Task: estimate the GGA-PBEsol result for a neutral In vacancy in CaIn2Bi (P4/mmm) (32-atom cell, from the pure elements) (remark: doubtful).
Answer: formation energy 0.63 eV

Task: estimate the r²SCAN result for the (0001) facet of Mg2PdAl (P6_3/mmc) (4.3 Å film).
Answer: density of states within about 0.2 eV of the Fermi level 0.263 states/eV per atom

Q: What does HSE12s give for the (0001) facet of BaPb3 (R-3m) (22.9 Å film)?
A: The density of states within about 0.2 eV of the Fermi level is 0.420 states/eV per atom.

Q: What does DFT-LDA give for PtBi2Se (R-3m)?
A: The density of states within about 0.4 eV of the Fermi level is 0.484 states/eV per atom.

Q: What does r²SCAN+D3(BJ)-ATM+SOC give for neutral antisite Sc on the Zr sublattice (site 2 of 4) in ScHfZr6 (Amm2) (32-atom cell, from the pure elements) (remark: doubtful: it includes the strain energy of another functional's geometry)?
A: The formation energy is -0.08 eV.

Q: What does GGA-PBEsol give for an In-on-Sn substitution in AuSnSb2 (I-42d) (1 in 8)?
A: The density of states within about 0.4 eV of the Fermi level is 0.454 states/eV per atom.

Q: What does MACE-MPA-0 (machine-learned potential) give for LaAg2Zn2 (I4/mmm)?
A: The elastic constant C44 is 20.13 GPa, the Poisson's ratio (Hill average) is 0.394, the longitudinal speed of sound in a polycrystal is 3.173 km/s, the transverse speed of sound in a polycrystal is 1.327 km/s and the elastic Debye temperature is 161.3 K.

Task: estimate the BEEF-vdW result for Ba substituting for Ca in SrCaAuN (P21/m) (1 in 8) (remark: doubtful: it includes the strain energy of another functional's geometry).
Answer: substitution energy 1.00 eV

Q: What does HSE give for a slab model of the (101) surface of FePt4Pd (about 11 Å thick, with Au for the outermost Pt)?
A: The calculated band gap is 0.00 eV.

Task: estimate the GGA-PBEsol result for a Fe-on-Si substitution in Ag2HgSiS3Se (Cm) (1 in 4) (remark: doubtful: the moment doesn't fit the electron count, so bands are partly filled on this k-mesh).
Answer: calculated gap between filled and empty levels 0.000 eV

Q: What does DD-RSH-CAM give for Hg substituting for Tl in NaTl2AlF6 (Fm-3m) (1 in 8) (remark: doubtful)?
A: The calculated widest gap near the Fermi level is 3.438 eV.

Q: What does r²SCAN give for a Hf-on-Zr substitution in ZrVB4 (P6/mmm) (1 in 4)?
A: The density of states within about 0.4 eV of the Fermi level is 0.327 states/eV per atom.

Task: estimate the PET-OMat-S (machine-learned potential) result for RuNiGe4 (I4/mcm).
Answer: shear modulus (Hill average) 45.33 GPa, Young's modulus (Hill average) 121.1 GPa, elastic constant C11 221.5 GPa, elastic constant C12 53.91 GPa, elastic constant C13 77.24 GPa and elastic constant C33 248.8 GPa

Q: What does r²SCAN give for an In-on-Cd substitution (site 2 of 3) in ZnCdTe2 (P3m1) (11.1% In)?
A: The lattice constant a is 4.457 Å, the lattice constant c is 22.42 Å, the mean distance from the doped site to its 4 nearest neighbours is 2.923 Å and the change in volume per atom is 0.898 %.

Q: What does r²SCAN give for neutral antisite Ir on the Sn sublattice in Sr5IrSnN2 (P4/mmm) (36-atom cell) (remark: not the ground state)?
A: The mean outward shift of the defect site's first shell of neighbours is -0.071 Å and the largest shift of a host atom is 0.288 Å.

Task: estimate the DFT-LDA result for the (001) surface of Sc2TiMnSi2 (P-4m2) (14.1 Å film) (remark: doubtful: it includes the strain energy of another functional's geometry).
Answer: surface energy 1.27 J/m²